Calculated properties

crystal & system & theory & remark & result \\
\hline
bare amorphous InGaZnO4 & C atom (in C4H10Ga; bonded to 3 H and C; one of 2 alike) of reacted GaEt3 (split into C4H10Ga (on O) and C2H5 (on Ga)), coverage 0.86 per nm² & PBEsol ΔSCF on r2SCAN+rVV10 geometries & not checked against measurements; one small patch, and a learned potential made the glass; other products may be lower & BE(C 1s) − BE(C 1s of C bonded to 3 H and C in gaseous GaEt3) -0.50 eV \\
Si(100)-(2×1):H,OH with one of each on every dimer and all OH along the same edge of the row & C atom (in C3H6O2; bonded to 2 O and C, and to Si of the surface) of reacted EtCOOH (inserted into a surface Si-Si bond), θ = 0.85 nm⁻² & r2SCAN ΔSCF on r2SCAN+rVV10 geometries & not checked against measurements; other products may be lower & core-level C 1s binding-energy shift (relative to C bonded to 2 O and C in gaseous EtCOOH) -3.26 eV; initial-state part of the C 1s shift (relative to C bonded to 2 O and C in gaseous EtCOOH) -0.25 eV; final-state (screening) part of the C 1s shift (relative to C bonded to 2 O and C in gaseous EtCOOH) -3.01 eV \\